Calculated properties

* clean silicon (001) surface with a 2×1 reconstruction, reaction SiH4(g) → SiH3* + H* (dissociative adsorption; SiH3 goes to the Si atom and H to the Ga atom) at the two atoms of one dimer (bare Si and bare Ga), 2.36 nm² cell: rev-vdW-DF2//r2SCAN+rVV10 (remark: r2SCAN+rVV10 missed its lab check on barriers; a lower path may exist) activation barrier relative to the adsorbed state 0.73 eV, apparent activation energy (TS relative to the separated reactants) 0.34 eV, barrier for the reverse reaction 1.51 eV, max(E_j − E_i) over all states i and later states j of the reaction path 0.73 eV